Calculated properties

compound	functional	remark	activation barrier from the adsorbed reactant [eV]	energy of the transition state relative to the gas-phase reactant [eV]
the reaction SiHI3* → SiI3* + H* on Si-terminated hexagonal MoSi2(10-11)	rev-vdW-DF2	this method missed its lab check; the saddle is mainly another motion than the bond's breaking; further bonds break past the saddle	0.12	-0.58